| compound | space group | method | bulk elastic modulus [GPa] |
|---|---|---|---|
| CaNbBi₂O₈ | No. 65 | SevenNet-0 (machine-learned potential) | 114 |